Simulation summary

AcBi$_2$O$_6$Rb$_3$ (P$\bar{3}$m1)
functional: r²SCAN shifted to the HSE06 gap
static refractive index n(0): 1.88
optical dielectric constant: 3.55
n(589 nm): 1.94
birefringence in the long-wavelength limit: 0.049
Δn at 589 nm: 0.062
Abbe number (ν$_d$): 21

C$_{38}$H$_{30}$CuN$_4$O$_4$ (P$\bar{1}$)
functional: r²SCAN+rVV10 shifted to the HSE06 gap
static refractive index n(0): 1.91
optical dielectric constant: 3.66
n(589 nm): 2.01
birefringence in the long-wavelength limit: 0.464
Δn at 589 nm: 0.571
Abbe number (ν$_d$): 11

Ca$_2$CdS$_6$U (R3)
functional: r²SCAN+rVV10 shifted to the HSE06 gap
static refractive index n(0): 2.53
optical dielectric constant: 6.42
n(589 nm): 2.85
birefringence in the long-wavelength limit: 0.007
Δn at 589 nm: 0.001
absorption threshold for vertical transitions at α = 1 μm⁻¹: 2.39 eV

FeAl2F9 (P-3m1)
functional: r²SCAN+U shifted to the HSE06 gap
static refractive index n(0): 1.40
optical dielectric constant: 1.97
n(589 nm): 1.41
birefringence in the long-wavelength limit: 0.004
Δn at 589 nm: 0.004
Abbe number (ν$_d$): 59